Simulation summary

With r2SCAN+rVV10, we obtain for Im-3m lithium(110)/P6_3/m Nb3S4(10-10) a work of separation of 2.01 J/m², a shortest distance across of 2.39 Å and a contact potential of -1.68 eV.
Calculations on P-4m2 InGaP2(001) [zincblende (100)]/I-42m copper cadmium tin sulfide (001) with r2SCAN+rVV10 yield a work of separation of 1.50 J/m², a shortest distance across of 2.23 Å and an interface dipole of 0.176 eV.
With r2SCAN+rVV10, we obtain for I4/mmm WSi2(001) on P63/mmc Ru(0001) a work of separation of 4.89 J/m², a shortest distance across of 2.29 Å and a contact potential of -0.557 eV.
Calculations on P6_3/mmc nickel antimonide (10-11)/Fm-3m Co2MnSn(100) with r2SCAN+rVV10 yield a work of separation of 3.41 J/m², a shortest distance across of 2.33 Å and a contact potential of 0.113 eV.
Calculations on P6_3/mmc magnesium(10-10)/P6_3/mmc titanium monoselenide (10-10) with r2SCAN+rVV10 yield a work of separation of 0.922 J/m², a shortest distance across of 2.58 Å and a contact potential of -0.252 eV.
With r2SCAN+rVV10, we obtain for R-3m Ti5Al2C3(0001) on Im-3m Nb(110), fit 3 a work of separation of 4.29 J/m², a shortest distance across of 2.90 Å and a contact potential of -0.00165 eV.
Calculations on C2/m SrBi2O4(100)/P4_2/nmc zirconia(001) with r2SCAN+rVV10 yield a work of separation of 0.591 J/m², a shortest distance across of 2.06 Å and an interface dipole of -2.12 eV.
With r2SCAN+rVV10, we obtain for P2_12_12_1 ZnO2H2(001)/P4_2/mnm titanium dioxide (100) a work of separation of 1.40 J/m², a shortest distance across of 1.92 Å and an interface dipole of -0.380 eV.
With r2SCAN+rVV10, we obtain for R3m GeTe(11-20) on Cmc21 Y3GaO6(110) a work of separation of 0.621 J/m², a shortest distance across of 1.93 Å and an interface dipole of 1.88 eV.
Calculations on P42/mnm MgF2(100) on P4/nmm LaSF(001) with r2SCAN+rVV10 yield a work of separation of 0.543 J/m², a shortest distance across of 2.39 Å and an interface dipole of 0.236 eV.
With r2SCAN+rVV10, we obtain for Pbcm CaNb2O4(010)/C2/m manganese phosphorus trisulfide (001) a work of separation of 0.872 J/m², a shortest distance across of 2.85 Å and an interface dipole of -1.93 eV.
Calculations on R-3m barium hexafluorosilicate (10-10)/P2_1/c tantalum oxynitride (100) with r2SCAN+rVV10 yield a work of separation of 0.725 J/m², a shortest distance across of 2.23 Å and an interface dipole of -0.848 eV.